Computed values

- amorphous HfO2 with 6.7 OH/nm², PCl3 adsorbed, 1.19 nm² surface unit cell, gas-phase pressure of 10 Pa: transition-state theory on optB88-vdW//r²SCAN+rVV10 (remark: not checked against measurements; one patch of a glass that a learned potential made) log10 of the equilibrium site occupancy (fraction of sites) by the intact molecule at 250 °C, neglecting reactions -4.7
- a-Si3N4 surface bearing 4.3 NH2 groups and 4.3 NH groups per nm², MoCl5 adsorbed, 1.16 nm² surface unit cell, gas-phase pressure of 10 Pa: transition-state theory on optB88-vdW//r²SCAN+rVV10 (remark: not checked against measurements; includes a surface proton's move; one patch of a glass that a learned potential made; the slab has a lower form) log10 of the equilibrium site occupancy (fraction of sites) by the intact molecule at 250 °C, neglecting reactions 0.0
- clean (100) surface of TiN, MoO2Cl2 adsorbed on a full inhibitor layer of butyltrihydroxysilane (bound by Si(nBu)(OH)3 → SiC4H11O3* + ½ H2; 5.6 per nm²), less one molecule per cell,, 1.78 nm² surface unit cell, gas-phase pressure of 10 Pa: transition-state theory on rev-vdW-DF2//r²SCAN+rVV10 (remark: not checked against measurements; it binds more strongly between the inhibitors; with estimated vibrations) log10 of the equilibrium site occupancy (fraction of sites) by the intact molecule at 400 °C, neglecting reactions -9.7
- clean Ru(0001), (cyclopentadienyl)tris(dimethylamido)hafnium adsorbed on a full inhibitor layer of butylphosphonic acid (bound by BuPO3H2 → PC4H10O3* + ½ H2; 5.7 per nm²), 1.57 nm² surface unit cell, gas-phase pressure of 10 Pa: transition-state theory on rev-vdW-DF2//r²SCAN+rVV10 (remark: not checked against measurements; the reference layer relaxed to a lower form; with estimated vibrations) log10 of the equilibrium site occupancy (fraction of sites) by the intact molecule at 250 °C, neglecting reactions -9.6
- AlN(0001), with NH2 on three in four of the top Al atoms and NH3 on the rest, tris(acetylacetonato)ruthenium adsorbed, 1.00 nm² cell, gas at 10 Pa: transition-state theory on r²SCAN+rVV10 (remark: not checked against measurements; crowded by its periodic images; the polar slab has an unscreened field) log10 of the equilibrium site occupancy (fraction of sites) by the intact molecule at 250 °C, neglecting reactions -8.8
- amorphous TiO2 with 4.1 OH/nm², Hf(NO3)4 adsorbed, 1.46 nm² surface unit cell, gas-phase pressure of 10 Pa: transition-state theory on rev-vdW-DF2//r²SCAN+rVV10 (remark: not checked against measurements; one patch of a glass that a learned potential made) log10 of the equilibrium site occupancy (fraction of sites) by the intact molecule at 250 °C, neglecting reactions -3.4
- amorphous SiO2 with 4.1 OH/nm², dimethylbis(methylcyclopentadienyl)hafnium adsorbed on a full inhibitor layer of acetic acid (bound by AcOH + OH* → C2H3O2* + H2O; 3.4 per nm²), less one molecule per cell,, 1.45 nm² surface unit cell, gas-phase pressure of 10 Pa: transition-state theory on HSE06-D3(BJ)//r²SCAN+rVV10 (remark: not checked against measurements; one patch of a glass that a learned potential made; the slab has a lower form; with estimated vibrations) log10 of the equilibrium site occupancy (fraction of sites) by the intact molecule at 250 °C, neglecting reactions -7.2
- clean W(110), bis(cyclopentadienyl)dimethylhafnium adsorbed on a full inhibitor layer of bis(dimethylamino)dimethylsilane (bound by SiMe2(NMe2)2 → SiC4H12N* + C2H6N*; 1.3 per nm²), 1.48 nm² surface unit cell, gas-phase pressure of 10 Pa: transition-state theory on rev-vdW-DF2//r²SCAN+rVV10 (remark: not checked against measurements; with estimated vibrations) log10 of the equilibrium site occupancy (fraction of sites) by the intact molecule at 250 °C, neglecting reactions -8.7
- Si0.5Ge0.5(100)-2×1 surface with one chlorine atom bonded to each end of every dimer, BCl3 adsorbed, 1.22 nm² surface unit cell, gas-phase pressure of 10 Pa: transition-state theory on rev-vdW-DF2//r²SCAN+rVV10 (remark: not checked against measurements; one random arrangement of the alloy) log10 of the equilibrium site occupancy (fraction of sites) by the intact molecule at 250 °C, neglecting reactions -9.8
- clean Mo(110), tricarbonyl(trimethylenemethane)ruthenium adsorbed, 1.12 nm² surface unit cell, gas-phase pressure of 10 Pa: transition-state theory on rev-vdW-DF2//r²SCAN+rVV10 (remark: this method missed its lab check on desorption; the adsorbed molecule has a nearly broken bond) log10 of the equilibrium site occupancy (fraction of sites) by the intact molecule at 250 °C, neglecting reactions 0.0
- clean Cu(111), H2O adsorbed on a full inhibitor layer of ethanol (bound by EtOH → C2H5O* + ½ H2; 4.7 per nm²), 1.48 nm² surface unit cell, gas-phase pressure of 10 Pa: transition-state theory on r²SCAN+rVV10 (remark: this method missed its lab check on layers' densities and losses; includes a rearrangement of the surface) log10 of the equilibrium site occupancy (fraction of sites) by the intact molecule at 250 °C, neglecting reactions -7.8
- bare C54-TiSi2(001), MoCl5 adsorbed on a full inhibitor layer of aniline (bound by aniline → C6H6N* + H*; 4.5 per nm²), 1.57 nm² cell, gas at 10 Pa: transition-state theory on r²SCAN+rVV10 (remark: not checked against measurements; the adsorbed precursor is ionized, so this holds only at about one per cell; the slab has a lower form; with estimated vibrations) log10 of the equilibrium site occupancy (fraction of sites) by the intact molecule at 400 °C, neglecting reactions -7.0
- amorphous Ta2O5 with 4.7 OH per nm², bis(dimethylamino)dimethylsilane adsorbed, 1.27 nm² cell, gas at 10 Pa: transition-state theory on optB88-vdW//r²SCAN+rVV10 (remark: not checked against measurements; one patch of a glass that a learned potential made; the slab has a lower form) log10 of the equilibrium site occupancy (fraction of sites) by the intact molecule at 250 °C, neglecting reactions -2.1
- clean Pt(111), butylphosphonic acid adsorbed, 1.07 nm² surface unit cell, gas-phase pressure of 10 Pa: transition-state theory on optB88-vdW//r²SCAN+rVV10 (remark: not checked against measurements; its electronic state is in doubt) log10 of the equilibrium site occupancy (fraction of sites) by the intact molecule at 250 °C, neglecting reactions -1.5
- Cu2O(100) with 5.6×10¹⁴ cm⁻² bridging OH (copper native oxide model), RuO4 adsorbed, 1.43 nm² surface unit cell, gas-phase pressure of 10 Pa: transition-state theory on HSE06-D3(BJ)//r²SCAN+rVV10 (remark: not checked against measurements; an electron probably moves on adsorption; its electronic state is in doubt) log10 of the equilibrium site occupancy (fraction of sites) by the intact molecule at 250 °C, neglecting reactions 0.0
- hydroxylated m-ZrO2(-111) with 4.5 bridging OH/nm², tetrakis(dimethylamido)hafnium adsorbed on a full inhibitor layer of acetylacetone (enol) (bound by Hacac + OH* → C5H7O2* + H2O; 3.0 per nm²), 1.33 nm² surface unit cell, gas-phase pressure of 10 Pa: transition-state theory on rev-vdW-DF2//r²SCAN+rVV10 (remark: not checked against measurements; with estimated vibrations) log10 of the equilibrium site occupancy (fraction of sites) by the intact molecule at 250 °C, neglecting reactions -11.3
- amorphous Al2O3 with 7.2 OH/nm², MoO2Cl2 adsorbed on a full inhibitor layer of pyridine (bound by pyridine → pyridine*; 0.9 per nm²), 1.11 nm² surface unit cell, gas-phase pressure of 10 Pa: transition-state theory on ωB97M-V//r²SCAN+rVV10 (remark: not checked against measurements; one patch of a glass that a learned potential made; the slab has a lower form; with estimated vibrations) log10 of the equilibrium site occupancy (fraction of sites) by the intact molecule at 400 °C, neglecting reactions -0.6
- native-oxide model for ruthenium consisting of a disordered RuO2 layer on Ru(0001) with 3.8 OH per square nanometre, tricarbonyl(trimethylenemethane)ruthenium adsorbed on a full inhibitor layer of bis(dimethylamino)dimethylsilane (bound by SiMe2(NMe2)2 + H* → SiC4H12N* + C2H7N; 1.9 per nm²), less one molecule per cell,, 1.57 nm² surface unit cell, gas-phase pressure of 10 Pa: transition-state theory on rev-vdW-DF2//r²SCAN+rVV10 (remark: not checked against measurements; its electronic state is in doubt; one patch of a glass that a learned potential made; with estimated vibrations) log10 of the equilibrium site occupancy (fraction of sites) by the intact molecule at 250 °C, neglecting reactions -7.9